Computed values

transition-state theory on optB88-vdW//r²SCAN+rVV10 (no better than guessing on published processes) run on bare TiN(100) vs. a-SiO2, σ(OH) = 4.1 nm⁻², initial uptake of (1-ethyl-1,4-cyclohexadiene)(ethylbenzene)ruthenium after the inhibitor 3-hexyne (100 Pa; a full layer wherever it stays), precursor partial pressure 10 Pa (remark: r2SCAN+rVV10 missed its lab check on sticking probabilities; first steps on ideal surfaces, not a film's selectivity; one patch of a glass that a learned potential made; the reference surface relaxed to a lower form; the slab has a lower form; this approach missed its lab check on selectivity; uptake on SiO2 is rough; uptake on TiN(100) may be too low) finished: log10 of the uptake rate on TiN(100) over that on SiO2 at 150 °C = -43.1